DFT results

- ordered PtS0.5Te1.5 [C2/m]: r²SCAN+D3(BJ) mean interlayer distance 6.030 Å
- VTe3 [P2_1/m]: rev-vdW-DF2 mean interlayer distance 9.611 Å
- Ta2W2S7Se [Cm]: r²SCAN+D3(BJ) mean interlayer distance 6.177 Å
- MgAu2F8 [C2/m]: HSE06+D3 mean interlayer distance 5.362 Å
- AsP3 [Cm]: r²SCAN+D3(BJ) mean interlayer distance 4.579 Å
- Hf2NbTe6 [C2/m]: r²SCAN+D3(BJ) mean interlayer distance 6.989 Å
- InGa5Te3Se3 [Cm]: HSE06+D3 mean interlayer distance 7.451 Å
- Ga2Te5 [C2/m]: HSE06+D3 mean interlayer distance 6.757 Å
- PdSnSe3 [P2_1/m]: r²SCAN+D3(BJ) mean interlayer distance 9.142 Å
- ordered Zr0.75Ti0.25Se0.5Te1.5 [P2/m]: r²SCAN+D3(BJ) mean interlayer distance 6.620 Å
- VSnSSe3 [Pm]: r²SCAN+D3(BJ) mean interlayer distance 5.923 Å
- ordered Ga2S1.5Te1.5 [Cm]: r²SCAN+D3(BJ) mean interlayer distance 9.854 Å
- Hf4S5SeTe2 [Pm]: HSE06+D3 mean interlayer distance 6.427 Å
- HfTa2SnSe8 [P2/m]: r²SCAN+D3(BJ) mean interlayer distance 6.135 Å
- TaW2S3Se3 [Cm]: r²SCAN+D3(BJ) mean interlayer distance 6.215 Å
- ordered HfS0.2Se1.8 [Cm]: r²SCAN+D3(BJ) mean interlayer distance 6.178 Å
- VPt3S4Se4 [Pm]: HSE06+D3 mean interlayer distance 5.467 Å
- SnH2F2 [P2_1]: rVV10 mean interlayer distance 5.438 Å
- RhMnSe4 [P2/m]: r²SCAN+rVV10 mean interlayer distance 5.316 Å
- MoVPt2Se8 [P2]: r²SCAN+rVV10 (remark: doubtful) mean interlayer distance 5.973 Å
- ordered HfS1.5Se0.5 [Pm]: HSE06+D3 mean interlayer distance 6.131 Å
- VTeI [P21/m]: HSE06+D3 mean interlayer distance 6.805 Å
- MoVS3Se [Pm]: r²SCAN+D3(BJ) mean interlayer distance 6.131 Å
- ordered Hf0.5Ti0.5Se1.5Te0.5 [Pm]: r²SCAN+D3(BJ) mean interlayer distance 6.350 Å